{"compound": "trigonal GaSnSe3", "space_group": "P-31m", "system": "+1.5% (0001) biaxial strain, out-of-plane dimension fixed", "method": "r²SCAN+rVV10", "energy relative to the unstrained cell [meV/atom]": 4.887, "mean in-plane stress, positive in tension [GPa]": 2.029}
{"compound": "rhombohedral strontium zincate", "space_group": "R-3m", "system": "biaxially strained by +1% in the (10-10) plane", "method": "DFT-PBEsol", "energy relative to the unstrained cell [meV/atom]": 1.594, "mean in-plane stress, positive in tension [GPa]": 1.379}
{"compound": "TlAsF6", "space_group": "R-3", "system": "+3% biaxial strain in the (11-20) plane", "method": "BEEF-vdW", "energy relative to the unstrained cell [meV/atom]": 1.339, "mean in-plane stress, positive in tension [GPa]": 0.711}
{"compound": "alpha-aluminum orthoarsenate", "system": "biaxially strained by +1.5% in the (0001) plane", "method": "DFT-PBEsol", "energy relative to the unstrained cell [meV/atom]": 1.138, "mean in-plane stress, positive in tension [GPa]": 0.852}
{"compound": "orthorhombic Si4GeSn3", "space_group": "Pmm2", "system": "+1.6% (010) biaxial strain, out-of-plane dimension fixed", "method": "MACE-MPA-0 (machine-learned potential)", "energy relative to the unstrained cell [meV/atom]": 5.559, "mean in-plane stress, positive in tension [GPa]": 2.058}
{"compound": "monoclinic Au3Ag2", "space_group": "C2/m", "system": "biaxially strained by -2.4% in the (001) plane", "method": "EAM (force field)", "energy relative to the unstrained cell [meV/atom]": 8.243, "mean in-plane stress, positive in tension [GPa]": -3.408}
{"compound": "rhombohedral InAl4AsSb4", "space_group": "R3m", "system": "ε_[11-20] = -1.5%, uniaxial", "method": "DFT-PBEsol", "energy relative to the unstrained cell [meV/atom]": 1.409, "uniaxial stress, positive in tension [GPa]": -1.066}
{"compound": "zinc-blende AlAs", "space_group": "F-43m", "system": "-1% biaxial strain in the (111) plane", "method": "GFN1-xTB (tight binding)", "energy relative to the unstrained cell [meV/atom]": 1.818, "mean in-plane stress, positive in tension [GPa]": -1.354}
{"compound": "wurtzite gallium mononitride", "space_group": "P6_3mc", "system": "strained +6.75% in shear between [1-100] and [11-20]", "method": "PBEsol+D4", "energy relative to the unstrained cell [meV/atom]": 17.31, "shear stress [GPa]": 7.338}
{"compound": "tetragonal bismuth oxyselenide", "space_group": "I4/mmm", "system": "+3% (110) biaxial strain, out-of-plane dimension fixed", "method": "DFT-PBEsol", "energy relative to the unstrained cell [meV/atom]": 17.91, "mean in-plane stress, positive in tension [GPa]": 5.106}
{"compound": "monoclinic Ba2SnPbO6", "space_group": "C2/m", "system": "+2% [100] uniaxial strain, lateral dimensions fixed", "method": "PBEsol+D3(BJ)", "energy relative to the unstrained cell [meV/atom]": 4.011, "uniaxial stress, positive in tension [GPa]": 4.150}
{"compound": "cubic stannic sulfide", "space_group": "Fd-3m", "system": "strained +3.6% in shear between [001] and [110]", "method": "MACE-MPA-0 (machine-learned potential)", "energy relative to the unstrained cell [meV/atom]": 3.273, "shear stress [GPa]": 1.224}
{"compound": "rhombohedral Cd5SSeTe3", "space_group": "R3m", "system": "ε_[0001] = -1.6%, uniaxial", "method": "PET-OMAD-S (machine-learned potential)", "energy relative to the unstrained cell [meV/atom]": 1.338, "uniaxial stress, positive in tension [GPa]": -0.852}
{"compound": "monoclinic InGaAs2", "space_group": "Cm", "system": "biaxially strained by -0.75% in the (001) plane", "method": "DFT-PBEsol", "energy relative to the unstrained cell [meV/atom]": 0.959, "mean in-plane stress, positive in tension [GPa]": -0.815}
{"compound": "chalcopyrite-type zinc germanium diphosphide", "system": "+3.6% (001) biaxial strain, out-of-plane dimension fixed", "method": "DFT-PBEsol", "energy relative to the unstrained cell [meV/atom]": 25.92, "mean in-plane stress, positive in tension [GPa]": 5.794}
{"compound": "tungstenite (tungsten(IV) sulfide)", "space_group": "P6_3/mmc", "system": "biaxially strained by +1% in the (0001) plane", "method": "PET-OMAD-S+D3(BJ) (machine-learned potential)", "energy relative to the unstrained cell [meV/atom]": 3.288, "mean in-plane stress, positive in tension [GPa]": 3.132}
{"compound": "monoclinic ScSb2Se2S2Br", "space_group": "C2/m", "system": "ε_[010] = -1%, uniaxial", "method": "rVV10", "energy relative to the unstrained cell [meV/atom]": 0.611, "uniaxial stress, positive in tension [GPa]": -0.761}
{"compound": "rhombohedral LiIrBi2O6", "space_group": "R3", "system": "biaxially strained by -1.2% in the (11-20) plane", "method": "PET-OMat-S (machine-learned potential)", "energy relative to the unstrained cell [meV/atom]": 1.209, "mean in-plane stress, positive in tension [GPa]": -1.221}
{"compound": "trigonal NaCaLaF6", "space_group": "P3", "system": "biaxially strained by -3% in the (0001) plane", "method": "PET-OMat-S (machine-learned potential)", "energy relative to the unstrained cell [meV/atom]": 9.406, "mean in-plane stress, positive in tension [GPa]": -3.758}
{"compound": "monoclinic CsRbK2Au2Sb2", "space_group": "Pm", "system": "biaxially strained by -1% in the (001) plane", "method": "DFT (r2SCAN)", "energy relative to the unstrained cell [meV/atom]": 0.300, "mean in-plane stress, positive in tension [GPa]": -0.129}
{"compound": "Mg2SeTe", "space_group": "I-42d", "system": "-1.2% biaxial strain in the (001) plane", "method": "DFT (r2SCAN)", "energy relative to the unstrained cell [meV/atom]": 1.170, "mean in-plane stress, positive in tension [GPa]": -0.532}
{"compound": "beta-gallium sesquioxide", "system": "ε_[100] = -1.6%, uniaxial", "method": "DFT (r2SCAN)", "energy relative to the unstrained cell [meV/atom]": 1.430, "uniaxial stress, positive in tension [GPa]": -2.476}
{"compound": "trigonal Hf2TiS6", "space_group": "P-3m1", "system": "biaxially strained by +2% in the (0001) plane", "method": "r²SCAN+D3(BJ)", "energy relative to the unstrained cell [meV/atom]": 9.048, "mean in-plane stress, positive in tension [GPa]": 3.292}
{"compound": "trigonal In6NP2As3", "space_group": "P3m1", "system": "+2% (0001) biaxial strain, out-of-plane dimension fixed", "method": "DFT (r2SCAN)", "energy relative to the unstrained cell [meV/atom]": 9.366, "mean in-plane stress, positive in tension [GPa]": 2.832}
{"compound": "Ag2Al2SSe3", "space_group": "C2", "system": "+2.4% uniaxial strain along [100]", "method": "DFT (LDA)", "energy relative to the unstrained cell [meV/atom]": 1.910, "uniaxial stress, positive in tension [GPa]": 1.187}
{"compound": "tetragonal Ga2MoWO8F2", "space_group": "P-4m2", "system": "ε_[100] = -0.8%, uniaxial", "method": "DFT-PBEsol", "energy relative to the unstrained cell [meV/atom]": 0.476, "uniaxial stress, positive in tension [GPa]": -1.446}
{"compound": "AlSb", "space_group": "F-43m", "system": "-0.75% biaxial strain in the (110) plane", "method": "DFT-PBEsol", "energy relative to the unstrained cell [meV/atom]": 1.167, "mean in-plane stress, positive in tension [GPa]": -0.818}
{"compound": "Sn2GeSi", "space_group": "C2", "system": "+1.2% uniaxial strain along [100]", "method": "PET-OMat-S (machine-learned potential)", "energy relative to the unstrained cell [meV/atom]": 0.989, "uniaxial stress, positive in tension [GPa]": 0.912}
{"compound": "Si2CN4", "space_group": "Aea2", "system": "-0.5% biaxial strain in the (001) plane", "method": "SevenNet-0+D3(BJ) (machine-learned potential)", "energy relative to the unstrained cell [meV/atom]": 0.705, "mean in-plane stress, positive in tension [GPa]": -1.658}
{"compound": "PbSnTe2", "space_group": "R3m", "system": "+1.2% uniaxial strain along [1-100]", "method": "r²SCAN+rVV10", "energy relative to the unstrained cell [meV/atom]": 0.588, "uniaxial stress, positive in tension [GPa]": 0.468}
{"compound": "c-boron monoarsenide", "system": "ε_[001] = +1%, uniaxial", "method": "GFN1-xTB (tight binding)", "energy relative to the unstrained cell [meV/atom]": 1.018, "uniaxial stress, positive in tension [GPa]": 2.482}
{"compound": "orthorhombic copper(II) metasilicate", "space_group": "Pmma", "system": "biaxially strained by +0.5% in the (001) plane", "method": "SevenNet-0+D3(BJ) (machine-learned potential)", "remark": "not the ground state", "energy relative to the unstrained cell [meV/atom]": 0.254, "mean in-plane stress, positive in tension [GPa]": 0.710}